Relaxed structures from a DFT study of the reaction SiH3Cl* → SiH3* + Cl* on Si-terminated NbSi2(10-12) precovered with 9.1 Cl per nm²

They can include metastable forms and reference structures, such as a clean host or a free molecule. Learned potentials proposed many of the starting structures, and made any amorphous part.

A slab (Cl14Nb27Si60), relaxed in rev-vdW-DF2 with the first 45 atoms held:
101
Lattice="14.3393 0 0 -4.658 10.7008 0 0 0 27.5" pbc="T T F"
Si 10.837 1.617 6
Si 6.56 2.243 6.037
Si -0.275 5.184 6
Si 9.787 5.81 6.037
Si 2.952 8.751 6
Si -1.325 9.377 6.037
Si 13.782 0.504 6.487
Si 2.67 4.071 6.487
Si 5.897 7.638 6.487
Nb 8.364 0.541 6.881
Si 4.105 1.081 6.863
Nb 11.592 4.108 6.881
Si 7.332 4.648 6.863
Nb 0.479 7.674 6.881
Si 10.559 8.215 6.863
Nb 0.284 2.986 7.313
Nb 3.511 6.553 7.313
Nb 6.738 10.12 7.313
Nb 1.702 0.082 7.744
Nb 4.929 3.648 7.744
Nb 8.156 7.215 7.744
Si 9.119 3.031 7.763
Si -1.993 6.598 7.763
Si 1.234 10.165 7.763
Si 12.238 1.901 8.138
Si 1.126 5.468 8.138
Si 4.353 9.035 8.138
Si 6.803 2.023 8.588
Si 2.526 2.649 8.626
Si 10.03 5.59 8.588
Si 5.753 6.216 8.626
Si -1.082 9.157 8.588
Si 8.981 9.783 8.626
Si 9.748 0.911 9.076
Si -1.364 4.478 9.076
Si 1.863 8.045 9.076
Nb 4.331 0.947 9.47
Si 0.071 1.487 9.451
Nb 7.558 4.514 9.47
Si 3.298 5.054 9.451
Nb 10.785 8.081 9.47
Si 6.525 8.621 9.451
Nb 10.589 3.393 9.901
Nb -0.523 6.96 9.901
Nb 2.704 10.526 9.901
Nb 12.01 0.504 10.299
Si 5.101 3.394 10.337
Nb 0.885 4.063 10.292
Si -2.776 10.546 10.302
Si 8.299 6.992 10.351
Nb 4.116 7.623 10.378
Si 8.212 2.267 10.714
Si 11.467 5.844 10.692
Si 0.339 9.456 10.767
Si 9.18 9.566 11.149
Si 2.695 2.429 11.165
Si 6.068 5.98 11.166
Si 4.971 10.175 11.153
Si 12.787 3.059 11.287
Si 1.689 6.586 11.374
Si 8.956 4.906 11.616
Si 5.76 1.241 11.749
Si -2.128 8.436 11.677
Nb 0.297 1.35 11.979
Si 2.447 9.066 12.047
Nb 3.583 4.932 12.072
Nb 6.783 8.514 12.067
Si 10.35 1.995 12.185
Si -0.72 5.518 12.162
Nb 3.327 0.221 12.414
Nb 6.561 3.688 12.445
Nb 9.843 7.387 12.367
Si 12.103 0.488 12.877
Nb 8.067 0.778 12.91
Si 0.863 3.805 12.861
Nb 11.138 4.522 12.891
Si 4.539 7.437 12.934
Nb 0.076 8.026 12.917
Si -3.654 9.816 13.078
Si 4.194 2.631 13.173
Si 8.797 3.373 13.683
Si -2.253 6.859 13.679
Si 5.889 5.698 13.755
Si 5.466 10.096 13.812
Cl 8.157 7.825 14.102
Si -0.662 1.78 14.247
Si 2.256 5.039 14.273
Si 2.339 9.763 14.455
Cl -0.676 9.866 14.534
Cl 5.592 2.652 14.846
Cl 12.479 3.455 14.947
Cl 9.634 4.899 15.036
Cl 0.832 6.615 14.982
Cl 3.604 7.926 14.974
Cl 8.723 1.876 15.274
Cl 5.972 5.941 15.834
Cl -2.363 7.165 15.769
Cl 6.036 9.92 15.838
Cl -0.157 0.968 16.074
Cl 2.533 4.141 16.125
Cl 1.866 9.971 16.502
